PBEsol+DMFT predicts that Mg2 Nb1 Pb1 [#12] has a largest local d moment surviving at long times in the paramagnet of 0.596 μB, a highest instantaneous on-site magnetic moment of the d electrons of 1.895 μB and a quasiparticle mass enhancement 1/Z of 1.381. PBEsol+DMFT gives Co5 Ni1 [#123] a largest local d moment surviving at long times in the paramagnet of 0.934 μB, a highest instantaneous on-site magnetic moment of the d electrons of 1.659 μB and a quasiparticle mass enhancement 1/Z of 2.392.